Simulation summary

Compound & Space group & Method & Energy of formation [eV per atom] \\
\hline
orthorhombic MgMoSb$_2$ (magnesium molybdenum antimonide) & Pmma & r2SCAN+rVV10 & -0.04 \\
monoclinic cupric pyrophosphate & P2$_1$/m & r2SCAN+rVV10 & -1.81 \\